Computed values

r2SCAN+rVV10 run on (NH4)2Nd2(CO3)(C2O4)3·2H2O in P-1 finished: elastic tensor component C11 = 51.7 GPa, elastic tensor component C12 = 23.1 GPa, elastic tensor component C13 = 21.2 GPa, elastic tensor component C22 = 54.7 GPa, elastic tensor component C23 = 48.8 GPa, elastic tensor component C33 = 88.6 GPa
r²SCAN run on Pd3BiSb in C2/m, no. 12 finished: ħω_p = 4.50 eV, RMS Fermi velocity = 6.08 ×10⁵ m/s, product of resistivity and mean free path = 16.0 ×10⁻¹⁶ Ω m², smallest intraband plasma frequency = 4.05 eV, maximum plasma frequency = 5.16 eV, figure of merit ρλ along the optimal transport axis = 13.2 ×10⁻¹⁶ Ω m²
r2SCAN+rVV10 run on TlCu3Te3 in R-3, no. 148 finished: ħω_p = 2.76 eV, RMS Fermi velocity = 3.45 ×10⁵ m/s, product of resistivity and mean free path = 24.6 ×10⁻¹⁶ Ω m², smallest intraband plasma frequency = 1.79 eV, maximum plasma frequency = 3.13 eV, figure of merit ρλ along the optimal transport axis = 20.0 ×10⁻¹⁶ Ω m²
r²SCAN run on HfAu6Zn6 in P6/mmm, no. 191 finished: cell volume per atom = 16.1 A^3/atom
r²SCAN run on AgTeSeO6 in P-31c finished: 4p-projected electron count per Se site in the occupied bands = 1.8, centroid of the occupied Se 4p PDOS (EF = 0) = -7.56 eV, 2p-projected electron count per O site in the occupied bands = 4.8, centroid of the occupied O 2p PDOS (EF = 0) = -4.41 eV
r²SCAN run on CoIr3 in P63/mmc, no. 194 finished: formation energy = 0.05 eV atom⁻¹
r2SCAN+rVV10 run on Hg2IrBr8 in C2/m, no. 12 finished: energy above the convex hull = 24 meV per atom, cohesive energy of the solid = 2.32 eV atom⁻¹, density = 6.33 g/cm³, formation energy per atom including spin-orbit coupling = -0.413 eV atom⁻¹
r2SCAN+rVV10 run on K10Se4S in I4/m, no. 87 finished: 3p-projected electron count per K site in the occupied bands = 6.0, mean energy of the filled potassium 3p states measured from the valence band edge = -13.14 eV, 4p-projected electron count per Se site in the occupied bands = 5.4, mean energy of the filled selenium 4p states measured from the valence band edge = -0.21 eV, 3p-projected electron count per S site in the occupied bands = 5.4, mean energy of the filled sulfur 3p states measured from the valence band edge = -0.26 eV